Simulation summary

compound & system & theory & remark & incorporation energy E_inc (free-gas reference, negative means bound) [eV] \\
\hline
Si₂₇C₁₈O₄₅H₅₄ model of porous organosilicate glass (SiCOH) with two methyls for every three silicon atoms & one Xe atom, lowest-energy interstitial site of one cell, centre 3.23 Å from the nearest pristine host atom, shortest contact with the host Xe···H 3.27 Å & PBE0-D3(BJ) on r2SCAN+rVV10 geometries & not checked against measurements; the glass is a bond-switching model & -0.29 \\